Computed values

bare silicon (001) wafer surface, 2×1 reconstructed, reaction SiH4(g) → SiH3* + H* (dissociative adsorption; SiH3 goes to the As atom and H to the Si atom) at the two atoms of one dimer (bare Si and bare As), 2.36 nm² slab cell by r²SCAN+rVV10 → length of the new Si-As bond in the product 2.36 Å, length of the new H-Si bond in the product 1.49 Å